Computed values

* HF-induced Y–O bond scission in Y(OH)2(H2O)-OSi(OH)3 (a cluster representing yttrium silicate) in water, 3 further explicit waters, etchant at 1 mol/L, a path on which the metal first binds the new group: r2SCAN-D4/SMD//B3LYP-D4 (remark: this method missed its lab check; includes the metal's uptake of water; the metal may hold too few waters; forms with a further bridge, which can be much lower, were left out) ΔG of TS1 for Y-F bond formation at 25 °C with respect to the separate reactants -62.4 kJ mol⁻¹, Gibbs free energy of the intermediate (bond intact, new non-water ligand on the metal) relative to the separated reactants at 25 °C -94.5 kJ mol⁻¹, ΔG of TS2 vs. separated reactants (Y–O cleavage, 25 °C) -65.3 kJ mol⁻¹
* breaking of the germanium-germanium bond in GeH2(GeH3)-GeH3 (a molecular model of germanium) by the OH⁻ ion in water, 2 further explicit waters, etchant at 1 mol/L, direct path with no adduct: LC-ωPBE-D3(BJ)/SMD//B3LYP-D4 (remark: this method missed its lab check; no saddle was found, so a constrained structure stands in for it) ΔG‡ relative to separated reactants at 25 °C (TS1: Ge–O forming, Ge–Ge breaking, H transfer) 96.0 kJ mol⁻¹
* Si-Cl cleavage reaction between the HF2⁻ anion and halogen-etched silicon in aqueous media (cluster model: Si(SiH3)3-Cl), 6 further explicit waters, etchant at 1 mol/L, associative path: ωB97M-V/SMD//B3LYP-D4 (remark: this method missed its lab check; no saddle was found, so a constrained structure stands in for it) ΔG‡(TS1) vs. separated reactants (Si–F formation + H transfer, 25 °C) 44.8 kJ mol⁻¹, ΔG of TS2 vs. separated reactants (Si–Cl cleavage, 25 °C) -3.9 kJ mol⁻¹
* splitting of the Zn(OH)(H2O)2-OIn(OH)2(H2O) cluster at its Zn-O linkage by HF2⁻ in aqueous medium (model for IGZO, ITO and other In, Ga, Zn or Sn oxides), 3 further explicit waters, etchant at 1 mol/L, a path on which the metal first binds the new group: r2SCAN-D4/SMD//B3LYP-D4 (remark: this method missed its lab check; includes the metal's uptake of water; the metal may hold too few waters; forms with a further bridge, which can be much lower, were left out) ΔG of TS1 for Zn-F bond formation at 25 °C with respect to the separate reactants -23.3 kJ mol⁻¹, Gibbs free energy of the intermediate (bond intact, new non-water ligand on the metal) relative to the separated reactants at 25 °C -52.1 kJ mol⁻¹, ΔG of TS2 vs. separated reactants (Zn–O cleavage, 25 °C) -25.1 kJ mol⁻¹, Gibbs free energy of the product complex relative to the separated reactants at 25 °C -40.1 kJ mol⁻¹